Simulation summary

atomic Cl adsorbed on Si-terminated C54-TiSi2(111) precovered with 1.7 C6H6 per nm², 1.82 nm² cell / rev-vdW-DF2 / shortest adsorbate-to-substrate Cl–Si bond distance: 2.26 angstrom / shortest adsorbate-to-substrate Cl–Ti bond distance: 2.77 angstrom